Calculated properties

| Compound | Symmetry | Case | Theory | Remark | Result |
|---|---|---|---|---|---|
| amorphous In-Zn oxide (In:Zn = 2:1) | - | In atom (bonded to 6 O at 2.12 to 2.39 Å), defect-free, quenched sample 1 | LAK on r²SCAN geometries | such values missed their lab check, which had only other elements; a learned potential made the glass | QCC C_Q for In-115 -165 MHz |
| amorphous In-Ga-Zn-O (In:Ga:Zn = 4:1:1) | - | Ga atom (bonded to 5 O; 3.76 Å from the defect) at interstitial H (charge -1; as a hydroxyl; nearest metals In at 2.3 Å, Zn at 2.4 Å, In at 2.6 Å, In at 2.7 Å and In at 3.4 Å) | HSE06 on r²SCAN geometries | such values missed their lab check; a learned potential made the glass; it may ionize in a larger cell; metals trap two of the electrons, and in HSE06 such forms are almost never as stable as charge +1; includes a lasting rearrangement of the glass | ⁷¹Ga QCC (C_Q) 16.6 MHz |
| the gas-phase dissociation GaCl2(NC4H8) → GaCl(NC4H8) + Cl | - | ligand: pyrrolidino | ωB97M-V//ωB97X-D3(BJ) | not checked against measurements | bond dissociation energy at 0 K 4.37 eV |
| layered hexagonal phase of GaN with a lanthanum cation fraction of 16.7%, constrained to stay flat | - | +3% biaxial strain relative to the wurtzite phase's (0001) plane, one Ga40La8N48 SQS cell | r²SCAN+rVV10 | - | crystal volume per cation-sublattice site 25.72 Å³; lattice constant ratio (c/a) 1.495; average in-plane stress (positive = tensile, negative = compressive) -1.4 GPa |
| reaction Al(CH3CH(CH2)CH3)(N(CH3)2)* → Al(CH3CH(CH2)CH3)* + N(CH3)2* on Al-terminated Al3Ta(110) | - | - | r²SCAN+rVV10//rev-vdW-DF2 | the same calculation in rev-vdW-DF2 missed its lab check | Ea from the adsorbed reactant 1.07 eV |
| wurtzite GaN co-doped with Zn (16.7% of cation sites) and Hf (16.7% of cation sites) | - | (0001) monodomain film, in-plane biaxial strain 0%, a single quasi-random Ga32Zn8Hf8N48 configuration | r²SCAN+rVV10 | this method missed its lab check | clamped-film piezoelectric coefficient d33,f along the film normal 5.88 pm/V |
| diamond cubic Si | Fd-3m | In on Si's site, charge 0, spin 1/2, about Cs symmetry, nucleus: Si with 3 Si at 2.33 Å and 1 In at 2.60 Å, with the most spin | r²SCAN on HSE06 geometries | the cell is far too small for this state; the isotropic part lacks core polarization | isotropic HFCC of ²⁹Si -26.1 MHz; b(²⁹Si) (A∥ = a + 2b) -15.5 MHz |
| W (110), bare | - | reaction [C2H3O2]* + Ta(NMe2)5 → NMe2* + [C2H3O2]Ta(NMe2)4* (Ta(NMe2)5 = pentakis(dimethylamido)tantalum) at a full inhibitor layer of acetic acid (bound by AcOH → C2H3O2* + ½ H2; 7.4 per nm²), less one molecule per cell,, supercell area of 1.48 nm² | optB88-vdW//r²SCAN+rVV10 | not checked against measurements; from a constrained structure, not a true saddle | apparent activation energy relative to the separated reactants 7.38 eV; reaction barrier from the adsorbed state 8.18 eV |
| bare copper(111) versus amorphous SiO2, OH coverage 4.1 nm⁻² | - | initial uptake of methoxo(methyl)bis(methylcyclopentadienyl)hafnium after the inhibitor butylphosphonic acid (100 Pa; a layer with a one-molecule gap in each cell wherever it stays), at 10 Pa precursor | transition-state theory on r²SCAN+rVV10 (no better than guessing on published processes) | this method missed its lab check on sticking probabilities; first steps on ideal surfaces, not a film's selectivity; one patch of a glass that a learned potential made; the reference surface relaxed to a lower form; the slab has a lower form; this approach missed its lab check on selectivity; uptake on Cu(111) may be too low; uptake on SiO2 is rough | log10 of the ratio of the uptake rate on Cu(111) to that on SiO2 at 150 °C -20.4; log10 of the ratio of the uptake rate on Cu(111) to that on SiO2 at 250 °C -16.4; log10 of the ratio of the uptake rate on Cu(111) to that on SiO2 at 350 °C -13.7 |
| the gas-phase ion-pair formation e⁻ + Si(nPr)Cl → Si(nPr)⁺ + Cl⁻ + e⁻ | - | - | B2GP-PLYP-D3(BJ)//ωB97X-D3(BJ) | not checked against measurements | thermodynamic threshold energy at 0 K 7.62 eV |
| AlN2Ti | I41/amd, tetragonal | vacancy-assisted Ni migration, ordered compound, not a random alloy, X_N–V_N pair (X = migrating atom) | r²SCAN | this method missed its lab check; diffusion in real samples may be far faster | Ea for diffusion, equilibrium cv, vs. N2 6.77 eV |
| reaction MoCp(CO)2(NO)* + O* → MoCp(CO)(NO)* + CO2* on Mo(111) | - | - | rev-vdW-DF2 | this method puts whole depositions too far uphill | ΔEr (each adsorbed species calculated separately) 0.29 eV |
| chd adsorbed on Ru(0001) precovered with 2.9 tmm per nm² | - | 1.02 nm² cell, chd: 1,3-cyclohexadiene, tmm: trimethylenemethane | r²SCAN+rVV10//rev-vdW-DF2 | the same calculation in rev-vdW-DF2 missed its lab check on clean surfaces | E_ads (negative if bound) -0.46 eV |
| the aqueous conversion of [CoF3(H2O)3] (octahedral, singlet) to [CoF3(H2O)2] (trigonal bipyramidal, quintet) | - | balanced by liquid water | PBE0-D3(BJ)/SMD//B3LYP-D4 with no outer waters | not checked against measurements | standard Gibbs energy change (ΔG°, 25 °C) -44.5 kJ mol⁻¹ |
| bare RuAl(110) surface | - | C atom (bonded to 2 H, C and Al, and to Ru of the surface; C-C 1.53 Å, C-Al 2.20 Å, C-surface Ru 2.32 Å) of intact adsorbed AlEt3, coverage 1.00 × 10¹⁴ cm⁻² | RPBE ΔSCF on r²SCAN+rVV10 geometries | its lab check passed, but had no case like this | Fermi-referenced C 1s XPS binding energy calibrated to a single measured peak 284.11 eV |
| amorphous SiO2 with 4.1 OH per nm² | - | reaction OH* + pyrrole → NC4H4* + H2O, 1.45 nm² cell, gas at 10 Pa | transition-state theory on HSE06-D3(BJ)//r²SCAN+rVV10 | r2SCAN+rVV10 missed its lab check on sticking probabilities; an approximate top, which may be no true saddle; one patch of a glass that a learned potential made; the adsorbed and transition states count from slightly different forms of the surface; the slab has a lower form | common logarithm of the net per-site reaction rate in s⁻¹ at 150 °C, competition from other reactions ignored -9.8; common logarithm of the net per-site reaction rate in s⁻¹ at 250 °C, competition from other reactions ignored -8.0; common logarithm of the net per-site reaction rate in s⁻¹ at 350 °C, competition from other reactions ignored -6.8; common logarithm of the net per-site reaction rate in s⁻¹ at 450 °C, competition from other reactions ignored -5.8 |